Simulation summary

When rhombohedral Ti3Co4Rh in R-3m, rhombohedral is calculated with PET-OMat-S (machine-learned potential), the ΔHf is -0.39 eV per atom.
We ran MS-B86bl on tetragonal Sn3SeTe2 in I4/mmm, tetragonal (+1% uniaxial strain along [001]) and found that its atomic volume is 30.7 A^3/atom.
We ran r2SCAN on a sheet of TiCl3 (+4% uniaxial strain along a shortest lattice vector, other dimensions held) and found that its maximum atom-resolved spin moment is 0.894 μ_B, its strain energy per atom is 3.398 meV/atom and its uniaxial membrane stress (negative in compression) is 0.898 N/m.
We ran WC on tetragonal ordered Pt3In0.5Al0.5 in P4/mmm, tetragonal and found that its N(E) within ~0.2 eV of EF is 0.721 states/eV per atom.
We ran PET-OMAD-S (machine-learned potential) on rhombohedral TiMoCN in R3m, rhombohedral (remark: without LO-TO splitting) and found that its highest phonon wavenumber at q = 0 (without LO–TO splitting) is 696 cm^-1.
When orthorhombic Al4CO4 in Cmc21, orthorhombic is calculated with evGW0@PBEsol, the calculated band-gap energy is 6.00 eV.
When tetragonal VMnAl2 in P4/mmm, tetragonal (-1.5% biaxial strain in the (001) plane) is calculated with SevenNet-0 (machine-learned potential), the strain energy per atom is 2.364 meV/atom and the average in-plane normal stress (+ tensile, − compressive) is -1.918 GPa.
When tetragonal Co2PtPd in P4/mmm, tetragonal (+0.5% uniaxial strain along [001]) is calculated with PBEsol, the a-axis length is 2.641 Å, the unit-cell parameter c is 14.71 Å, the crystallographic density Dx is 13.57 g/cm³, the avg. NN distance rNN is 2.617 Å, the shortest Co–neighbor distance in the first coordination shell is 2.613 Å and the longest Co bond length in the first coordination shell is 2.641 Å.
We ran HSE06 on MgCd3O4 in Cmmm (Immm order) and found that its energy relative to the ordered Cmmm structure is 0.000 meV/atom.
When FeCo2Pt4Ni in P2/m is calculated with PBEsol, the a-axis length is 4.525 Å, the lattice parameter b is 2.671 Å, the unit-cell parameter c is 8.802 Å, the crystallographic density Dx is 16.15 g/cm³, the avg. NN distance rNN is 2.623 Å and the lattice parameter β (conventional cell) is 101.7 degrees.
We ran PBEsol+DMFT on cubic CrMn2Pt in Fm-3m, cubic and found that its largest screened d-shell local moment in the paramagnetic phase is 4.245 μ_B and its maximum instantaneous local moment of a d shell is 4.350 μ_B.
We ran GAM on orthorhombic ordered Ga0.25Al0.75P in Pmm2, orthorhombic (+0.75% biaxial strain in the (100) plane) and found that its strain energy per atom is 1.145 meV/atom and its average in-plane normal stress (+ tensile, − compressive) is 1.339 GPa.